First-principles data

Q: What does r²SCAN, of the electrons alone give for Cs2CuScBr6 [Fm-3m]?
A: The RI is 2.029 and the n$_{max}$ − n$_{min}$ is 0.000.

Task: estimate the r²SCAN, of the electrons alone, at long wavelengths result for NaInSe$_2$ [R-3m].
Answer: RI 2.544 and n$_{max}$ − n$_{min}$ 0.403

Q: What does r²SCAN, of the electrons alone, at long wavelengths give for KF [Pm-3m]?
A: The RI is 1.453 and the n$_{max}$ − n$_{min}$ is 0.000.
In the lab, KF (cubic, Fm-3m) shows a refractive index of 1.352.

Task: estimate the r²SCAN, of the electrons alone, at long wavelengths result for Bi$_2$(IO$_3$)$_3$(IO$_4$) [P2$_1$2$_1$2$_1$].
Answer: RI 2.122 and n$_{max}$ − n$_{min}$ 0.197

Task: estimate the r²SCAN, of the electrons alone, at long wavelengths result for tetragonal beta-bismuth trioxide.
Answer: RI 2.390 and n$_{max}$ − n$_{min}$ 0.028
As measured, Bi2O3 (P21/c) has a refractive index of 2.45 (at 589 nm).

Task: estimate the r²SCAN, of the electrons alone, at long wavelengths result for BiMg$_2$VO$_6$ [Cmcm].
Answer: RI 1.931 and n$_{max}$ − n$_{min}$ 0.156

Task: estimate the r²SCAN, of the electrons alone, at long wavelengths result for CaNiO3 [R-3].
Answer: RI 2.620 and n$_{max}$ − n$_{min}$ 0.561

Q: What does r²SCAN, of the electrons alone, at long wavelengths give for K2LiVO4 [C2/m]?
A: The RI is 1.668 and the n$_{max}$ − n$_{min}$ is 0.031.